Relaxed structures from a DFT study of Ga on Si's site near the interface of Si3N4 on the polar faces of Al0.25Ga0.75N

They can include metastable forms and reference structures, such as a clean host or a free molecule. Learned potentials proposed many of the starting structures, and made any amorphous part.

A periodic cell (Al20Ga56H21N146Si49, net moment 1 μB), relaxed in r2SCAN:
292
Lattice="11.4786 0 0 -0.4415 11.4701 0 -0.3003 -0.2072 23.7841" pbc="T T T"
H 7.18 10.269 0.014
N 10.138 1.15 0.499
N 9.101 4.337 0.72
N 4.25 11.024 0.738
N 6.92 1.936 0.798
N 3.758 2.675 0.823
N 6.011 4.989 0.823
N 1.574 0.357 0.938
N 0.676 3.414 0.886
N -0.16 6.586 0.876
N 5.158 7.998 0.925
N 2.035 8.832 0.873
N 10.477 9.625 0.875
N 3.012 5.771 1.025
N 8.211 7.33 0.972
N 7.4 10.374 0.997
Ga 8.677 2.436 1.257
Al 9.179 10.93 1.326
Ga 6.472 0.231 1.424
Ga 3.3 0.846 1.412
Al 0.341 1.609 1.383
Ga 5.613 3.139 1.414
Al 0.761 10.136 1.429
Ga 2.491 4.041 1.473
Ga 10.869 4.748 1.504
Ga 7.772 5.518 1.486
Al 4.684 6.23 1.493
Ga 1.693 6.999 1.47
Ga 10.002 7.855 1.506
Ga 3.819 9.292 1.489
Ga 6.895 8.595 1.557
N 9.164 10.904 3.248
N 0.307 1.699 3.3
N 8.733 2.475 3.271
N 0.8 10.037 3.342
N 6.471 0.168 3.372
N 3.441 0.914 3.368
N 5.606 3.283 3.371
N 2.519 4.01 3.427
N 10.905 4.779 3.399
N 7.772 5.509 3.406
N 4.77 6.296 3.405
N 1.674 7.076 3.443
N 10.017 7.825 3.419
N 3.835 9.288 3.42
N 6.881 8.581 3.466
Ga 1.641 0.404 3.929
Ga 6.943 1.974 3.938
Al 2.989 5.785 3.946
Ga 10.042 1.205 3.958
Ga 3.85 2.711 3.994
Ga 0.759 3.46 4.003
Ga 9.137 4.239 3.996
Al 6.032 5.019 3.993
Ga -0.099 6.564 4.035
Ga 8.247 7.308 4.03
Al 5.154 8.05 4.028
Al 2.082 8.827 4.02
Ga 10.489 9.637 3.976
Ga 7.398 10.401 3.979
Ga 4.291 11.109 4.033
N 1.664 0.436 5.9
N 10.06 1.206 5.908
N 6.952 1.932 5.909
N 3.863 2.722 5.937
N 9.209 4.275 5.937
N 6.069 5.016 5.876
N 2.965 5.813 5.869
N 5.151 8.108 5.906
N 2.13 8.833 5.916
N 10.5 9.638 5.916
N 7.385 10.432 5.931
N 0.743 3.514 5.951
N -0.072 6.533 5.979
N 8.283 7.335 5.955
N 4.336 11.106 5.986
Al 6.514 0.192 6.537
Ga 8.725 2.473 6.527
Ga 5.636 3.234 6.541
Ga 2.54 4.023 6.536
Al 10.948 4.774 6.542
Ga 7.831 5.531 6.524
Ga 4.74 6.296 6.528
Al 1.689 7.071 6.497
Ga 10.072 7.854 6.545
Ga 6.934 8.627 6.523
Al 3.861 9.347 6.532
Ga 3.424 0.939 6.565
Ga 0.353 1.71 6.567
Ga 0.801 10.127 6.561
Ga 9.172 10.9 6.557
N 6.523 0.209 8.44
N 10.977 4.776 8.434
N 1.715 7.083 8.383
N 3.914 9.32 8.418
N 3.411 0.989 8.523
N 0.402 1.689 8.533
N 8.742 2.493 8.463
N 5.62 3.276 8.498
N 2.602 3.993 8.494
N 7.808 5.542 8.454
N 4.817 6.306 8.484
N 10.086 7.901 8.483
N 6.93 8.619 8.462
N 0.833 10.182 8.525
N 9.193 10.911 8.502
Ga 9.184 4.302 9.037
Ga -0.052 6.595 9.019
Ga 8.297 7.349 9.023
Al 5.213 8.08 9.034
Ga 10.074 1.231 9.113
Ga 6.971 1.993 9.096
Al 3.892 2.742 9.1
Ga 0.832 3.504 9.134
Al 6.093 5.024 9.065
Ga 3.013 5.806 9.086
Ga 2.144 8.847 9.097
Ga 7.415 10.402 9.089
Ga 4.298 11.128 9.065
Al 1.707 0.447 9.16
Ga 10.543 9.687 9.18
N -0.012 6.651 10.937
N 8.341 7.377 10.932
N 5.224 8.086 10.918
N 3.918 2.755 10.992
N 9.198 4.321 10.956
N 6.13 5.005 10.962
N 2.977 5.848 11.03
N 7.441 10.415 11.048
N 4.274 11.056 11.004
N 1.69 0.463 11.07
N 10.073 1.309 11.051
N 7.053 1.993 11.065
N 0.832 3.498 11.136
N 2.192 8.811 11.055
N 10.559 9.762 11.188
Ga 10.976 4.872 11.51
Ga 6.478 0.179 11.572
Al 0.359 1.708 11.642
Al 8.799 2.593 11.589
Ga 5.676 3.231 11.625
Ga 7.868 5.618 11.601
Ga 4.788 6.281 11.568
Al 1.68 7.082 11.644
Ga 10.1 7.91 11.579
Ga 6.994 8.603 11.565
Al 3.941 9.277 11.577
Ga 3.474 0.966 11.71
Ga 9.146 11.038 11.748
Ga 2.634 4.058 11.752
Ga 0.946 10.129 11.811
H 0.23 1.484 13.215
H 3.675 1.116 13.274
N 6.164 0.073 13.408
N 8.986 2.985 13.395
N 10.822 5.239 13.422
N 8.099 5.779 13.523
N 5.041 6.147 13.473
N 1.419 7.201 13.51
N 10.006 7.852 13.473
N 7.013 8.307 13.462
N 4.093 8.741 13.522
N 3.057 4.275 13.602
N 5.651 3.177 13.738
N 1.583 9.894 13.723
N 9.09 0.039 13.771
H 0.022 4.577 13.845
H 6.633 3.433 13.908
H 4.298 9.679 13.906
Si 9.203 4.599 13.961
Si 8.426 7.426 14.007
Si 5.52 7.658 14.042
Si -0.19 6.877 14.062
H 0.494 2.688 14.203
Si 4.629 4.681 14.224
Si 2.397 8.421 14.237
H 9.39 11.012 14.333
Si 5.723 1.406 14.446
Si 7.038 11.223 14.445
Si 8.921 1.758 14.566
N 0.612 3.437 14.898
Si 2.237 3.919 15.029
Si 0.886 10.686 14.994
N 7.35 1.413 15.152
N 1.564 0.874 15.313
N 10.673 10.698 15.467
N 9.332 4.362 15.63
N 4.757 0.543 15.719
N 3.418 2.786 15.685
N 8.511 7.838 15.722
N 10.181 1.879 15.756
N -0.343 6.794 15.803
N 5.724 7.691 15.771
N 6.693 10.219 15.755
N 2.84 8.213 15.924
Si 10.736 3.482 16.019
N 4.785 4.873 15.99
Si -0.046 0.836 16.124
Si 3.093 1.205 16.065
N 2.079 5.354 16.051
H 9.116 5.096 16.29
Si 7.105 8.625 16.281
N 1.284 10.111 16.599
Si 9.859 7.536 16.747
Si 4.37 8.045 16.669
Si 5.403 10.971 16.723
Si 0.632 5.766 16.836
Si 4.549 3.371 16.862
H 6.487 2.196 16.974
Si 3.465 5.405 17.011
Si -0.35 10.202 17.077
Si 2.611 9.445 17.26
N 4.344 9.701 17.272
N -0.054 4.205 17.384
N 5.708 2.41 17.604
N 2.747 1.287 17.735
H 6.95 6.164 17.738
N -0.095 0.296 17.825
N 10.396 8.881 17.768
N 6.942 0.197 18.019
N 3.424 4.029 18.038
N 9.529 6.379 17.962
N 3.809 6.839 17.952
N 7.191 8.857 17.975
H 2.098 0.597 18.092
N 0.811 6.718 18.268
Si 2.601 2.69 18.727
Si 8.049 5.893 18.707
Si 7.477 10.438 18.707
H 9.017 2.742 18.933
Si 2.271 7.306 18.907
N 2.254 9.024 18.927
Si 5.973 1.319 19.006
N 9.957 2.34 18.951
Si -0.301 3.589 19.011
Si 10.775 6.402 19.16
Si 10.43 0.721 19.257
N 8.214 4.371 19.294
N 9.092 10.661 19.325
N 1.068 2.664 19.503
Si 6.682 8.212 19.521
Si 10.234 9.26 19.474
N 5.013 0.016 19.784
Si 4.441 6.409 19.876
N -0.304 5.003 19.974
N 5.076 8.011 20.042
N 3.611 2.396 20.061
N 5.365 4.974 20.098
N 7.67 6.964 20.073
N 6.73 9.848 20.143
N 10.119 7.668 20.204
N 6.252 2.515 20.264
N 2.775 6.381 20.26
Si 1.825 10.024 20.336
N 2.173 0.264 20.359
Si 7.029 4.062 20.351
N 0.096 9.783 20.437
Si 3.769 0.789 20.624
Si 4.773 3.425 20.624
Si 4.883 9.812 20.611
Si 1.106 1.533 20.858
N 10.999 0.838 21.044
Ga 1.234 5.641 21.029
H -0.262 10.584 20.984
Si 8.786 7.37 21.351
N 3.226 9.824 21.439
H 0.253 8.3 21.67
Si 7.333 10.132 21.758
N 0.383 7.321 21.901
N 8.368 0.32 21.984
N 7.243 4.272 22.108
N 8.334 8.806 22.125
N 5.583 10.178 22.234
N 4.04 0.93 22.317
H 7.555 0.853 22.314
N 1.623 2.371 22.3
N 4.418 3.677 22.293
Si 9.816 1.228 22.378
N 10.057 3.004 22.389
N 9.392 5.997 22.355
H 5.418 6.129 22.475
N 0.626 4.948 22.636
Si 8.86 4.334 22.726
Si 4.058 10.808 22.768
Si 3.355 2.404 22.877
Si 0.306 3.346 22.925
Si 5.696 4.723 22.863
Si -0.449 6.233 22.925
H 1.793 8.571 23.637
H 10.089 9.341 23.637
H 7.927 7.224 23.74
H 4.89 7.825 23.688

A periodic cell (Al20Ga56H21N146Si49, net moment 1 μB), relaxed in r2SCAN:
292
Lattice="11.4786 0 0 -0.4415 11.4701 0 -0.3003 -0.2072 23.7841" pbc="T T T"
H 7.227 10.313 0.009
N 10.15 1.193 0.478
N -0.033 6.66 0.591
N 9.138 4.405 0.676
N 6.946 1.979 0.784
N 3.774 2.709 0.833
N 6.038 5.026 0.796
N 2.083 8.895 0.839
N 10.516 9.684 0.825
N 4.267 11.075 0.761
N 1.594 0.413 0.927
N 0.693 3.48 0.868
N 8.259 7.369 0.916
N 5.198 8.037 0.911
N 3.051 5.805 0.984
N 7.426 10.417 0.995
Ga 8.699 2.498 1.24
Al 9.204 10.966 1.313
Ga 6.497 0.274 1.418
Ga 3.317 0.886 1.43
Al 0.357 1.66 1.372
Ga 5.639 3.183 1.401
Ga 10.911 4.869 1.407
Ga 7.796 5.567 1.445
Ga 1.738 7.051 1.389
Ga 10.086 7.869 1.36
Al 0.798 10.185 1.407
Ga 2.522 4.089 1.462
Al 4.718 6.268 1.468
Ga 6.942 8.628 1.538
Ga 3.86 9.33 1.487
N 9.193 10.934 3.231
N 0.327 1.74 3.284
N 8.76 2.512 3.251
N 10.934 4.842 3.319
N 10.065 7.845 3.311
N 0.83 10.074 3.32
N 6.497 0.202 3.366
N 3.46 0.947 3.377
N 5.629 3.315 3.359
N 2.542 4.048 3.41
N 7.796 5.544 3.369
N 4.795 6.327 3.383
N 1.701 7.113 3.384
N 6.916 8.61 3.447
N 3.866 9.318 3.415
Ga 1.657 0.438 3.926
Ga 10.064 1.236 3.945
Ga 6.968 2.009 3.928
Al 3.011 5.824 3.922
Ga 10.517 9.651 3.934
Ga 3.871 2.747 3.988
Ga 0.773 3.51 3.969
Ga 9.173 4.283 3.953
Al 6.059 5.052 3.974
Ga -0.066 6.607 3.997
Ga 8.297 7.34 3.982
Al 5.186 8.077 4.015
Al 2.108 8.855 3.997
Ga 7.424 10.429 3.967
Ga 4.315 11.14 4.03
N 2.981 5.839 5.85
N 1.678 0.456 5.895
N 10.078 1.224 5.896
N 6.972 1.954 5.9
N 3.878 2.745 5.93
N 0.756 3.539 5.924
N 9.235 4.297 5.903
N 6.091 5.039 5.859
N -0.05 6.555 5.947
N 8.316 7.357 5.916
N 5.174 8.128 5.894
N 2.148 8.851 5.898
N 10.519 9.651 5.884
N 7.405 10.452 5.92
N 4.353 11.126 5.982
Al 6.533 0.21 6.529
Ga 8.745 2.497 6.513
Ga 5.654 3.255 6.532
Ga 2.553 4.047 6.522
Al 10.967 4.798 6.525
Ga 7.857 5.553 6.5
Ga 4.758 6.316 6.515
Al 1.706 7.092 6.489
Ga 10.095 7.871 6.532
Ga 6.96 8.641 6.507
Al 3.878 9.364 6.524
Ga 9.194 10.914 6.543
Ga 3.439 0.959 6.562
Ga 0.368 1.734 6.559
Ga 0.816 10.141 6.551
N 6.534 0.214 8.434
N 10.989 4.787 8.421
N 7.824 5.551 8.435
N 1.724 7.093 8.378
N 3.92 9.327 8.413
N 3.42 0.997 8.523
N 0.414 1.698 8.529
N 8.755 2.501 8.454
N 5.63 3.282 8.49
N 2.609 4.003 8.483
N 4.827 6.313 8.475
N 10.102 7.909 8.474
N 6.944 8.623 8.451
N 0.843 10.187 8.521
N 9.209 10.914 8.494
Ga 9.197 4.31 9.033
Ga -0.04 6.601 9.023
Ga 8.313 7.355 9.018
Al 5.222 8.087 9.028
Ga 10.085 1.235 9.11
Ga 6.982 1.997 9.091
Al 3.899 2.752 9.097
Ga 0.841 3.514 9.133
Al 6.107 5.03 9.052
Ga 3.022 5.813 9.085
Ga 2.153 8.854 9.109
Ga 7.426 10.407 9.082
Ga 4.309 11.132 9.065
Al 1.717 0.45 9.164
Ga 10.556 9.691 9.188
N 6.14 4.999 10.947
N -0.004 6.644 10.945
N 8.354 7.373 10.929
N 5.223 8.086 10.915
N 3.917 2.756 10.993
N 9.204 4.313 10.956
N 2.979 5.843 11.032
N 7.442 10.411 11.043
N 4.276 11.048 11.006
N 1.695 0.449 11.084
N 10.077 1.298 11.055
N 7.055 1.981 11.063
N 0.832 3.494 11.136
N 2.191 8.805 11.075
N 10.566 9.753 11.206
Ga 10.979 4.868 11.522
Ga 6.478 0.169 11.585
Al 0.364 1.701 11.648
Al 8.8 2.583 11.589
Ga 5.681 3.224 11.621
Ga 7.872 5.614 11.598
Ga 4.796 6.273 11.557
Ga 10.111 7.899 11.6
Ga 6.998 8.597 11.558
Al 3.94 9.268 11.599
Ga 3.482 0.964 11.709
Al 1.684 7.07 11.668
Ga 2.629 4.055 11.768
Ga 9.143 11.026 11.753
Ga 0.954 10.116 11.858
H 0.246 1.478 13.222
H 3.7 1.114 13.28
N 6.131 0.028 13.421
N 8.971 2.959 13.4
N 10.818 5.216 13.444
N 7.009 8.294 13.446
N 8.098 5.768 13.52
N 5.048 6.121 13.454
N 1.422 7.15 13.543
N 10.018 7.822 13.497
N 4.083 8.701 13.548
N 3.032 4.274 13.627
N 5.626 3.14 13.722
N 9.056 0 13.8
H 0.018 4.546 13.849
N 1.596 9.827 13.802
H 6.606 3.383 13.915
H 4.282 9.636 13.942
Si 9.188 4.578 13.961
Si 8.42 7.42 14.005
Si 5.519 7.633 14.037
Si -0.185 6.847 14.109
H 0.531 2.648 14.206
Si 4.622 4.658 14.206
Si 2.411 8.345 14.306
H 9.353 10.965 14.344
Si 5.664 1.359 14.453
Si 6.993 11.19 14.481
Si 8.886 1.727 14.572
N 0.623 3.397 14.908
Si 2.234 3.915 15.073
Si 0.915 10.585 15.1
N 7.309 1.39 15.154
N 1.547 0.788 15.37
N 10.689 10.616 15.53
N 9.324 4.331 15.625
N 10.172 1.833 15.745
N 3.389 2.734 15.692
N 5.714 7.673 15.745
N 8.491 7.862 15.707
N 4.695 0.471 15.751
N 6.616 10.188 15.787
N 4.773 4.814 15.946
N -0.333 6.796 15.878
Si 10.73 3.442 15.979
N 2.837 8.063 15.998
Si -0.073 0.769 16.134
Si 3.058 1.164 16.104
N 2.057 5.319 16.159
H 9.129 5.055 16.306
Si 7.065 8.598 16.288
Si 4.401 7.944 16.741
N 1.303 10.006 16.737
Si 4.547 3.332 16.833
Si 9.804 7.533 16.754
Si 5.291 10.877 16.773
Si 0.614 5.765 16.949
H 6.455 2.103 16.957
Si 3.513 5.405 17.034
Si -0.344 10.153 17.146
N -0.101 4.17 17.367
Si 2.532 9.164 17.445
N 4.263 9.59 17.389
N 5.696 2.371 17.591
H 6.788 6.067 17.684
N 2.667 1.304 17.77
N 10.347 8.853 17.798
N -0.119 0.271 17.86
N 9.36 6.348 17.898
N 4.103 6.714 17.938
N 6.858 0.141 18.03
N 3.458 3.996 18.03
N 7.108 8.794 17.994
H 2.123 0.557 18.177
N 0.611 6.611 18.516
Si 2.617 2.708 18.724
Si 7.885 5.871 18.655
Si 7.378 10.379 18.716
N 9.881 2.262 18.897
H 8.944 2.687 18.908
Si 11.017 3.537 18.912
Si 5.929 1.293 19.01
Si 10.353 0.654 19.249
Si 10.483 6.423 19.187
N 2.064 8.836 19.168
N 8.179 4.348 19.254
N 8.985 10.647 19.328
Si 6.532 8.159 19.548
Si 10.111 9.25 19.489
N 1.076 2.912 19.62
Si 4.324 6.37 19.69
N 4.937 0.01 19.791
N 10.929 4.945 19.907
Si 1.602 7.279 19.863
N 3.552 2.407 20.104
N 5.337 4.948 20.073
N 7.483 6.872 20.077
N 9.894 7.714 20.143
N 4.921 7.998 20.09
N 2.714 6.041 20.225
N 6.632 9.803 20.153
N 6.225 2.499 20.261
Si 6.978 4.077 20.334
N 2.102 0.295 20.354
Si 1.696 10.047 20.429
N -0.049 9.853 20.461
Si 3.717 0.788 20.646
Si 4.756 3.424 20.623
Si 4.78 9.775 20.631
Ga 1.389 4.71 20.669
Si 1.061 1.538 20.903
N 10.94 0.88 21.021
H -0.425 10.651 20.99
Si 8.665 7.363 21.294
H 0.122 8.227 21.39
N 0.675 7.373 21.464
N 3.129 9.88 21.502
Si 7.246 10.108 21.756
N 8.33 0.301 21.997
N 7.266 4.319 22.079
N 8.205 8.76 22.138
N 9.511 6.015 22.198
N 5.513 10.178 22.242
H 7.521 0.836 22.337
N 4.011 0.949 22.329
N 1.608 2.351 22.324
N 4.423 3.683 22.298
Si 9.769 1.245 22.381
N 10.059 3.025 22.366
N 0.723 4.872 22.402
H 5.41 6.158 22.439
Si -0.216 6.263 22.56
Si 8.896 4.396 22.678
Si 5.701 4.763 22.828
Si 4.021 10.834 22.793
Si 3.368 2.424 22.895
Si 0.298 3.351 22.928
H 1.854 8.653 23.601
H 10.157 9.44 23.585
H 7.917 7.311 23.687
H 4.925 7.872 23.674

A periodic cell (Al20Ga56H21N146Si49, charge +1), relaxed in r2SCAN:
292
Lattice="11.4786 0 0 -0.4415 11.4701 0 -0.3003 -0.2072 23.7841" pbc="T T T"
H 7.222 10.311 0.009
N 10.15 1.189 0.478
N -0.035 6.661 0.596
N 9.134 4.402 0.676
N 6.945 1.977 0.781
N 3.773 2.707 0.834
N 6.037 5.023 0.795
N 2.084 8.893 0.839
N 10.516 9.681 0.826
N 4.267 11.074 0.764
N 1.594 0.411 0.932
N 0.693 3.479 0.87
N 8.255 7.367 0.921
N 5.196 8.036 0.909
N 3.044 5.799 1.007
N 7.425 10.414 0.994
Ga 8.698 2.494 1.244
Al 9.203 10.963 1.316
Ga 6.499 0.273 1.424
Ga 3.32 0.883 1.436
Al 0.353 1.658 1.373
Ga 5.64 3.179 1.404
Ga 10.906 4.864 1.411
Ga 1.724 7.059 1.399
Ga 10.081 7.869 1.366
Al 0.795 10.181 1.41
Ga 2.514 4.069 1.471
Ga 7.797 5.564 1.451
Al 4.73 6.269 1.47
Ga 6.94 8.627 1.542
Ga 3.861 9.329 1.492
N 9.192 10.931 3.232
N 0.327 1.737 3.283
N 8.759 2.509 3.251
N 10.933 4.838 3.321
N 10.064 7.842 3.313
N 0.83 10.071 3.32
N 6.497 0.2 3.368
N 3.458 0.946 3.379
N 5.628 3.312 3.359
N 2.542 4.049 3.413
N 7.794 5.541 3.372
N 4.789 6.323 3.381
N 1.703 7.108 3.384
N 6.913 8.607 3.449
N 3.866 9.316 3.417
Ga 1.656 0.435 3.931
Ga 10.063 1.233 3.947
Ga 6.968 2.006 3.933
Al 3.01 5.821 3.936
Ga 10.515 9.649 3.937
Ga 3.873 2.743 3.992
Ga 0.769 3.506 3.973
Ga 9.17 4.279 3.957
Al 6.058 5.047 3.977
Ga -0.07 6.603 4
Ga 8.295 7.337 3.986
Al 5.185 8.076 4.018
Al 2.108 8.855 4
Ga 7.424 10.427 3.97
Ga 4.316 11.138 4.034
N 1.677 0.453 5.897
N 10.078 1.222 5.896
N 6.971 1.952 5.902
N 3.878 2.743 5.932
N 0.757 3.537 5.925
N 9.234 4.295 5.905
N 6.088 5.036 5.861
N 2.98 5.836 5.856
N -0.049 6.553 5.948
N 8.315 7.354 5.918
N 5.173 8.123 5.896
N 2.147 8.847 5.9
N 10.518 9.648 5.885
N 7.404 10.449 5.921
N 4.353 11.123 5.984
Al 6.532 0.207 6.531
Ga 8.745 2.494 6.514
Ga 5.654 3.253 6.534
Ga 2.552 4.043 6.526
Al 10.966 4.795 6.526
Ga 7.856 5.551 6.5
Ga 4.759 6.313 6.52
Al 1.705 7.09 6.494
Ga 10.094 7.869 6.532
Ga 6.96 8.638 6.507
Al 3.878 9.361 6.526
Ga 9.194 10.912 6.543
Ga 3.439 0.956 6.564
Ga 0.367 1.731 6.56
Ga 0.815 10.139 6.552
N 6.534 0.211 8.435
N 10.988 4.785 8.422
N 7.823 5.547 8.436
N 1.724 7.089 8.382
N 3.92 9.324 8.415
N 3.42 0.994 8.526
N 0.414 1.696 8.531
N 8.755 2.498 8.455
N 5.63 3.279 8.494
N 2.609 4 8.488
N 4.826 6.309 8.48
N 10.101 7.905 8.474
N 6.943 8.62 8.452
N 0.843 10.185 8.522
N 9.209 10.912 8.494
Ga 9.196 4.306 9.03
Ga -0.042 6.599 9.021
Ga 8.312 7.352 9.016
Al 5.222 8.085 9.028
Ga 10.085 1.233 9.11
Ga 6.983 1.993 9.089
Al 3.899 2.747 9.096
Ga 0.84 3.511 9.131
Al 6.107 5.027 9.052
Ga 3.021 5.809 9.085
Ga 2.152 8.852 9.106
Ga 7.427 10.404 9.08
Ga 4.309 11.129 9.064
Al 1.716 0.448 9.164
Ga 10.556 9.688 9.183
N -0.006 6.642 10.944
N 8.352 7.37 10.928
N 5.223 8.082 10.918
N 3.918 2.752 10.998
N 9.204 4.31 10.954
N 6.14 4.997 10.951
N 2.981 5.838 11.04
N 7.445 10.408 11.042
N 4.277 11.045 11.008
N 1.696 0.448 11.086
N 10.079 1.297 11.056
N 7.056 1.977 11.063
N 0.835 3.493 11.14
N 2.191 8.801 11.074
N 10.566 9.75 11.203
Ga 10.977 4.867 11.518
Ga 6.481 0.163 11.579
Al 0.364 1.701 11.649
Al 8.801 2.58 11.588
Ga 5.685 3.22 11.611
Ga 7.876 5.612 11.593
Ga 4.799 6.271 11.553
Ga 10.108 7.898 11.593
Ga 6.999 8.595 11.555
Al 3.939 9.265 11.593
Ga 3.483 0.956 11.709
Al 1.681 7.068 11.662
Ga 9.146 11.024 11.748
Ga 2.632 4.048 11.754
Ga 0.95 10.113 11.847
H 0.25 1.493 13.226
H 3.707 1.113 13.281
N 6.144 0.024 13.418
N 8.964 2.96 13.4
N 10.809 5.216 13.439
N 7.006 8.293 13.447
N 8.09 5.766 13.521
N 5.045 6.117 13.46
N 1.423 7.14 13.542
N 10.011 7.82 13.491
N 4.079 8.697 13.548
N 3.054 4.265 13.641
N 5.637 3.136 13.732
N 9.066 0.001 13.798
H 0.009 4.547 13.845
N 1.589 9.819 13.797
H 6.622 3.373 13.909
H 4.278 9.634 13.939
Si 9.184 4.576 13.962
Si 8.416 7.417 14.006
Si 5.515 7.639 14.038
Si -0.194 6.844 14.104
H 0.533 2.666 14.205
Si 4.656 4.65 14.221
Si 2.407 8.344 14.3
H 9.366 10.968 14.341
Si 5.688 1.355 14.445
Si 7.008 11.186 14.477
Si 8.897 1.727 14.571
N 0.622 3.416 14.907
Si 2.22 3.944 15.09
Si 0.91 10.586 15.092
N 7.32 1.384 15.157
N 1.554 0.789 15.362
N 10.686 10.63 15.519
N 9.322 4.335 15.629
N 4.701 0.492 15.74
N 10.181 1.846 15.742
N 3.367 2.761 15.71
N 5.712 7.675 15.746
N 8.49 7.851 15.711
N 6.62 10.188 15.784
N -0.337 6.797 15.864
Si 10.732 3.458 15.991
N 4.792 4.814 15.959
N 2.839 8.071 15.996
Si -0.069 0.779 16.13
Si 3.061 1.168 16.092
N 2.068 5.344 16.156
H 9.127 5.068 16.3
Si 7.068 8.596 16.286
Si 4.401 7.954 16.741
N 1.29 10.002 16.727
Si 4.559 3.34 16.846
Si 9.811 7.527 16.754
Si 5.296 10.888 16.763
H 6.461 2.105 16.965
Si 3.52 5.414 17.039
Si 0.62 5.794 16.953
Si -0.358 10.159 17.134
N -0.084 4.184 17.373
Si 2.524 9.178 17.442
N 4.258 9.605 17.373
N 5.695 2.364 17.595
H 6.798 6.1 17.684
N 2.678 1.305 17.761
N 10.319 8.868 17.786
N -0.116 0.275 17.856
N 9.385 6.346 17.912
N 4.108 6.723 17.939
N 6.854 0.141 18.029
N 3.456 3.998 18.03
N 7.109 8.799 17.992
H 2.102 0.567 18.145
N 0.623 6.679 18.465
Si 7.904 5.871 18.639
Si 2.607 2.706 18.727
Si 7.38 10.385 18.714
N 9.881 2.267 18.883
H 8.943 2.686 18.902
Si 11.015 3.554 18.931
Si 5.924 1.288 19.018
Si 10.353 0.666 19.244
N 8.139 4.338 19.221
Si 10.54 6.369 19.19
N 2.086 8.862 19.166
N 8.987 10.652 19.325
Si 6.538 8.171 19.542
Si 10.109 9.255 19.472
N 1.074 2.893 19.616
Si 4.315 6.374 19.692
N 4.937 0.005 19.796
Si 1.6 7.289 19.801
N 10.918 4.909 19.945
N 3.555 2.405 20.096
N 5.331 4.955 20.073
N 7.527 6.898 20.065
N 9.904 7.699 20.136
N 4.932 7.995 20.093
N 2.699 6.054 20.213
N 6.636 9.808 20.153
N 6.215 2.5 20.263
Si 6.968 4.074 20.327
N 2.101 0.293 20.352
Si 1.704 10.049 20.428
N -0.052 9.845 20.458
Si 3.715 0.788 20.647
Si 4.746 3.429 20.627
Ga 1.325 4.737 20.639
Si 4.783 9.778 20.637
Si 1.059 1.539 20.901
N 10.939 0.876 21.019
H -0.436 10.638 20.994
Si 8.683 7.363 21.322
N 0.629 7.359 21.419
H 0.121 8.243 21.386
N 3.129 9.875 21.51
Si 7.25 10.118 21.758
N 8.328 0.307 21.997
N 7.266 4.324 22.069
N 8.218 8.771 22.134
N 9.5 6.024 22.224
N 5.516 10.178 22.243
N 4.011 0.948 22.329
N 1.606 2.346 22.327
N 4.419 3.684 22.301
H 7.523 0.837 22.352
Si 9.771 1.246 22.386
N 10.062 3.024 22.375
N 0.737 4.881 22.415
H 5.407 6.156 22.439
Si -0.228 6.255 22.569
Si 8.895 4.393 22.68
Si 5.701 4.76 22.83
Si 4.023 10.835 22.8
Si 3.362 2.422 22.897
Si 0.301 3.353 22.928
H 1.86 8.658 23.602
H 10.156 9.438 23.587
H 7.913 7.297 23.693
H 4.925 7.875 23.672
